First-principles data

With DFT (PBEsol), we obtain for a (100)-oriented Re2RuPtSi2 surface (Pmn21, orthorhombic) (3.9 Å film) a density of states within about 0.2 eV of the Fermi level of 0.778 states/eV per atom. Calculations on an isolated sheet of SnSTe (P3m1, trigonal) (3 layers) with DFT-LDA yield a density of states within about 0.2 eV of the Fermi level of 0.380 states/eV per atom. With DFT-LDA, we obtain for a (11-20)-oriented HfMoN2 surface (P-6m2, hexagonal) (10.8 Å film) a density of states within about 0.2 eV of the Fermi level of 0.598 states/eV per atom. With DFT (PBE), we obtain for a (010)-oriented ordered W0.2Mo0.8 surface (Fmmm, orthorhombic) (8.9 Å film) a density of states within about 0.2 eV of the Fermi level of 0.904 states/eV per atom. With r2SCAN meta-GGA, we obtain for a (010)-oriented FeSb2 surface (Pnnm, orthorhombic) (16.1 Å film) (remark: doubtful) a density of states within about 0.2 eV of the Fermi level of 0.230 states/eV per atom. Calculations on a (11-20)-oriented RuCoAl4 surface (R-3m, rhombohedral) (6.1 Å film) with DFT (PBEsol) yield a density of states within about 0.2 eV of the Fermi level of 0.501 states/eV per atom. With DFT (PBE), we obtain for a (001)-oriented NiH surface (Fm-3m, cubic) (9.2 Å film) (remark: doubtful) a density of states within about 0.2 eV of the Fermi level of 0.541 states/eV per atom. With DFT (PBE), we obtain for MoSi3C4 (P3m1, trigonal) a density of states within about 0.2 eV of the Fermi level of 0.175 states/eV per atom, a shear modulus (Hill average) of 141.4 GPa, a Young's modulus (Hill average) of 347.6 GPa, an elastic constant C11 of 431.6 GPa, an elastic constant C12 of 125.4 GPa and an elastic constant C13 of 79.96 GPa. Calculations on a (100)-oriented C49 TiSi2 surface (5.3 Å film) with DFT (PBEsol) yield a density of states within about 0.2 eV of the Fermi level of 0.822 states/eV per atom. With r2SCAN meta-GGA, we obtain for TaAl (R-3m, rhombohedral) a density of states within about 0.2 eV of the Fermi level of 0.571 states/eV per atom and a mean Fermi velocity of 4.991 10⁵ m/s. Calculations on hcp Os with r2SCAN meta-GGA yield a density of states within about 0.2 eV of the Fermi level of 0.572 states/eV per atom and a mean Fermi velocity of 8.226 10⁵ m/s. Calculations on a (001)-oriented NbW2 surface (I4/mmm, tetragonal) (4.8 Å film) with DFT (PBEsol) yield a density of states within about 0.2 eV of the Fermi level of 2.045 states/eV per atom.